{"compound": "(CH3)3CNH2(ad) on a Mo(110) slab preloaded with 2.3 C5H4Et groups per nm²", "system": "simulation cell of 1.75 nm² in the surface plane", "method": "rev-vdW-DF2", "q_Bader(ads) [e]": 0.00, "change in surface work function after adsorption [eV]": -0.19, "highest adsorbate normal-mode frequency (harmonic approximation) [cm⁻¹]": 3383}